Calculated properties

Q: What does HSE12s give for the (110) surface of tetragonal MgAu$_2$Bi in #123 (t$_{film}$ = 9.7 Å) (remark: doubtful: it includes the strain energy of another functional's geometry)?
A: The γ$_{surf}$ is 0.56 J/m².

Task: estimate the HISS result for the (110) surface of PaO2 in Fm-3m (5.7 Å film) (remark: doubtful: it includes the strain energy of another functional's geometry).
Answer: γ$_{surf}$ 1.46 J/m²

Task: estimate the r²SCAN result for the (010) surface of monoclinic ordered In$_{0.6}$Ga$_{0.4}$P$_{0.4}$As$_{0.6}$ in #8 (t$_{film}$ = 4.1 Å).
Answer: γ$_{surf}$ 0.52 J/m²

Q: What does PBEsol give for the (010) surface of monoclinic SnGe$_4$C in #8 (t$_{film}$ = 3.8 Å)?
A: The γ$_{surf}$ is 0.67 J/m².

Task: estimate the HSE06 result for the (101) surface of tetragonal Ba$_9$In$_4$ in #87 (t$_{film}$ = 10.8 Å) (remark: doubtful: it includes the strain energy of another functional's geometry).
Answer: γ$_{surf}$ 0.31 J/m²

Q: What does r2SCAN+rVV10 give for a (100)-oriented SnAg₂BeSe₄ surface in I4̄, No. 82 (5.9 Å thick) (remark: doubtful: it includes the strain energy of another functional's geometry)?
A: The γ$_{surf}$ is 0.70 J/m².

Task: estimate the SevenNet-l3i5 (machine-learned potential) result for the (11-20) surface of V2CS in R-3m (6.1 Å film).
Answer: γ$_{surf}$ 1.82 J/m²

Task: estimate the r²SCAN result for the (10$\bar{1}$0) surface of hexagonal MnSn in #191 (t$_{film}$ = 16.9 Å).
Answer: γ$_{surf}$ 0.90 J/m²

Q: What does MACE-MPA-0+D3(BJ) (machine-learned potential) give for the (11$\bar{2}$0) surface of rhombohedral CsTlO$_2$ in #166 (t$_{film}$ = 3.5 Å)?
A: The γ$_{surf}$ is 0.30 J/m².

Task: estimate the PBEsol result for the (101) surface of tetragonal IrCu in #129 (t$_{film}$ = 10.1 Å).
Answer: γ$_{surf}$ 2.54 J/m²

Q: What does vdW-DF give for the (11$\bar{2}$0) surface of trigonal TiTaW in #156 (t$_{film}$ = 9.0 Å) (remark: doubtful: it includes the strain energy of another functional's geometry)?
A: The γ$_{surf}$ is 2.33 J/m².

Q: What does r²SCAN give for the (100) surface of CoAl3 in P42/mnm (12.4 Å film)?
A: The γ$_{surf}$ is 2.07 J/m².

Q: What does HSE12 give for the (101) surface of tetragonal HfTi$_2$Zn$_3$ in #123 (t$_{film}$ = 12.0 Å) (remark: doubtful: it includes the strain energy of another functional's geometry)?
A: The γ$_{surf}$ is 2.12 J/m².

Task: estimate the HSE06 result for the (010) surface of orthorhombic Y$_6$RuRh$_5$ in #65 (t$_{film}$ = 14.3 Å) (remark: doubtful: it includes the strain energy of another functional's geometry).
Answer: γ$_{surf}$ 1.43 J/m²

Q: What does r²SCAN give for the (001) surface of monoclinic Cs$_2$ZrCl$_4$Br$_2$ in #12 (t$_{film}$ = 12.2 Å)?
A: The γ$_{surf}$ is 0.06 J/m².

Task: estimate the HSE06 result for the (10$\bar{1}$1) surface of rhombohedral BaMg$_2$Ag$_2$Ga$_2$ in #166 (t$_{film}$ = 11.6 Å) (remark: doubtful: it includes the strain energy of another functional's geometry).
Answer: γ$_{surf}$ 0.90 J/m²

Task: estimate the LDA result for the (110) surface of tetragonal ordered Sr$_{0.8}$Ca$_{0.2}$Te in #139 (t$_{film}$ = 6.6 Å) (remark: doubtful: it includes the strain energy of another functional's geometry).
Answer: γ$_{surf}$ 0.42 J/m²

Q: What does PBEsol give for the (111) surface of cubic RaF$_2$ in #225 (t$_{film}$ = 11.0 Å)?
A: The γ$_{surf}$ is 0.28 J/m².

Task: estimate the N12 result for the (110) surface of tetragonal Ba$_2$Ag in #139 (t$_{film}$ = 11.5 Å) (remark: doubtful: it includes the strain energy of another functional's geometry).
Answer: γ$_{surf}$ 0.39 J/m²

Q: What does SevenNet-0 (machine-learned potential) give for the (11-20) surface of CaYS2 in P63/mmc (7.7 Å film)?
A: The γ$_{surf}$ is 0.72 J/m².

Q: What does LDA give for the (11$\bar{2}$0) surface of hexagonal Li$_2$Ba$_2$SbBi in #187 (t$_{film}$ = 12.3 Å) (remark: doubtful: it includes the strain energy of another functional's geometry)?
A: The γ$_{surf}$ is 0.71 J/m².

Task: estimate the HSE06 result for the (100) surface of orthorhombic Nb$_4$Pt in #69 (t$_{film}$ = 6.9 Å) (remark: doubtful: it includes the strain energy of another functional's geometry).
Answer: γ$_{surf}$ 2.67 J/m²

Q: What does MACE-MPA-0 (machine-learned potential) give for the (100) surface of Pb3Sn2SeTe4 in I4/mmm (6.7 Å film)?
A: The γ$_{surf}$ is 0.35 J/m².

Task: estimate the r²SCAN result for the (010) surface of monoclinic ordered Mg$_{0.5}$Cd$_{0.5}$S$_{0.5}$Se$_{0.5}$ in #8 (t$_{film}$ = 10.4 Å).
Answer: γ$_{surf}$ 0.46 J/m²

Q: What does r2SCAN+SOC give for the (100) surface of monoclinic Ir$_3$Cu$_4$Al$_3$ in #10 (t$_{film}$ = 16.9 Å) (remark: doubtful: it includes the strain energy of another functional's geometry)?
A: The γ$_{surf}$ is 1.94 J/m².

Task: estimate the PET-OMat-S+D3(BJ) (machine-learned potential) result for the (100) surface of tetragonal PrSF in #129 (t$_{film}$ = 3.9 Å).
Answer: γ$_{surf}$ 0.76 J/m²

Task: estimate the r2SCAN+SOC result for the (11$\bar{2}$0) surface of trigonal HgBiAs in #156 (t$_{film}$ = 4.1 Å) (remark: doubtful: it includes the strain energy of another functional's geometry).
Answer: γ$_{surf}$ 0.18 J/m²

Task: estimate the SevenNet-0 (machine-learned potential) result for the (101) surface of tetragonal Ti$_4$CoGe$_3$ in #140 (t$_{film}$ = 11.0 Å).
Answer: γ$_{surf}$ 1.65 J/m²

Q: What does r2SCAN+SOC give for the (001) surface of KAgF3 in Pnma (12.0 Å film) (remark: doubtful: it includes the strain energy of another functional's geometry)?
A: The γ$_{surf}$ is 0.30 J/m².

Task: estimate the PBEsol result for the (010) surface of orthorhombic Fe$_5$As in #65 (t$_{film}$ = 11.8 Å).
Answer: γ$_{surf}$ 3.12 J/m²

Task: estimate the PBEsol result for the (010) surface of monoclinic KAuCdS$_2$ in #13 (t$_{film}$ = 21.4 Å).
Answer: γ$_{surf}$ 0.47 J/m²

Q: What does r2SCAN+rVV10 give for the (11-20) surface of Y2CN2O2 in P-3m1 (5.5 Å film)?
A: The γ$_{surf}$ is 1.29 J/m².